Compound  Symmetry  Method  Electrons per atom (filled shells, Sn 5p)  Band centre from the Fermi level (filled shells, Sn 5p) [eV]
orthorhombic Y2Pd2Sn  Immm  r²SCAN  3.2  -2.76